First-principles data

Crystal	Symmetry	System	Theory	Result
YIn3N4	Cmmm	-0.75% biaxial strain in the (100) plane	MACE-MPA-0 (machine-learned potential)	total energy per atom referenced to zero strain 1.516 meV per atom; avg. in-plane stress (+ = tension) -2.434 GPa
LuF3	P-3m1	+4.5% shear strain between [1-100] and [11-20]	PET-MAD-S 1.6 (machine-learned potential)	total energy per atom referenced to zero strain 4.880 meV per atom; σ_shear 2.571 GPa
Sn3PbS2Se2	-	sheet, +1.5% biaxial strain in its plane	PET-OMat-S (machine-learned potential)	total energy per atom referenced to zero strain 2.935 meV per atom; mean in-plane 2D stress (positive = tensile) 0.636 N/m
monoclinic W₄FeNiB₄	No. 12	biaxial ε∥ = +3%, (100) plane	MACE-MPA-0 (machine-learned potential)	total energy per atom referenced to zero strain 35.72 meV per atom; avg. in-plane stress (+ = tension) 17.40 GPa
cubic Ba₃SrO₄	No. 221	strained +2.25% in shear between [110] and [001]	DFT-LDA	total energy per atom referenced to zero strain 1.197 meV per atom; σ_shear 0.873 GPa
monoclinic Ge₃Si	No. 8	biaxial ε∥ = -3%, (001) plane	GFN1-xTB (tight binding)	total energy per atom referenced to zero strain 17.31 meV per atom; avg. in-plane stress (+ = tension) -3.902 GPa
monoclinic TaVP₂	No. 5	biaxial ε∥ = -1%, (001) plane	r2SCAN meta-GGA	total energy per atom referenced to zero strain 4.258 meV per atom; avg. in-plane stress (+ = tension) -4.658 GPa
Bi₃SbTe₆	-	2D sheet, uniaxial ε = +2.4% along the shortest lattice translation	CHGNet 0.3.0 (machine-learned potential)	total energy per atom referenced to zero strain 0.585 meV per atom; σ2D (uniaxial, tensile positive) 0.214 N/m